pre-reactive complex in the gas-phase reaction of In(CH3)3 with CH3CH(CH3)OH forming In(CH3CH(CH3)O)(CH3)2 and CH4, singlet state by ωB97X-D3(BJ) => length of the In–C bond that is cleaved in the reaction 2.17 angstrom, Mayer bond order of the reaction's scissile In–C bond 1.03, length of the H–O bond that is cleaved in the reaction 0.97 angstrom, Mayer bond order of the reaction's scissile H–O bond 0.95, d(In–O) for the bond formed by the reaction 2.41 angstrom, In-O Mayer bond order (bond formed by the reaction) 0.19
the gas-phase protolysis In(CH3)3 + CH3C(O)OH → In(CH3C(O)O)(CH3)2 + CH4 by ωB97X-D3(BJ) => In–C bond distance (reacting bond, first reactant) 2.15 angstrom, first-reactant Mayer bond order for the In–C bond that undergoes reaction 1.03, Hirshfeld charge of In in the first reactant 0.60 e, length of the reacting H–O bond in the second reactant 0.97 angstrom, second-reactant Mayer bond order for the H–O bond that undergoes reaction 0.95
gas-phase reaction CpIn + HCl → InCl + C5H6 by ωB97X-D3(BJ) => In–C bond distance (reacting bond, first reactant) 2.59 angstrom, first-reactant Mayer bond order for the In–C bond that undergoes reaction 1.35, Hirshfeld charge of In in the first reactant 0.23 e, length of the reacting H–Cl bond in the second reactant 1.28 angstrom, second-reactant Mayer bond order for the H–Cl bond that undergoes reaction 0.99